Calculated properties

formula & space group & case & functional & remark & ω_max(Γ) [cm⁻¹] \\
\hline
cubic TaCu₂In & Fm3̄m, #225 & +3% biaxial strain in the (110) plane, other dimensions held & PBEsol & without LO-TO splitting & 170 \\
rhombohedral Al₄BAs₅ & R3m, #160 & - & PET-OMAD-S (machine-learned potential) & without LO-TO splitting & 617 \\
trigonal HfTiSe₂Te₂ & P3m1, #156 & +2% biaxial strain in the (0001) plane, other dimensions held & rVV10 & without LO-TO splitting & 250 \\
trigonal InAl₂NP₂ & P3m1, #156 & - & r²SCAN & without LO-TO splitting & 700 \\
BaScCuSe3 & Cmcm & - & PET-MAD-S 1.6 (machine-learned potential) & without LO-TO splitting & 256 \\
orthorhombic MnCrB₂ & Amm2, #38 & - & r²SCAN & without LO-TO splitting & 770 \\
tetragonal BaAgGa₃ & I4mm, #107 & +1.6% biaxial strain in the (001) plane & PBEsol & without LO-TO splitting & 168 \\
CaTe & F-43m & - & HSE06 & without LO-TO splitting & 176 \\
cubic NaSrAlH₆ & F4̄3m, #216 & +4.5% shear strain between [001] and [110] & PBEsol & without LO-TO splitting & 1509 \\
orthorhombic In₅AlSb₆ & Pmm2, #25 & - & PET-OMAD-S (machine-learned potential) & without LO-TO splitting & 293 \\
orthorhombic BaSrCuAs₂ & Cmc2₁, #36 & - & r²SCAN & doubtful: it relaxed to a cell whose proportions differ from the given one's by over 8%; without LO-TO splitting & 218 \\
Cs4AuAgAs2 & C2/m & - & PBEsol & without LO-TO splitting & 216 \\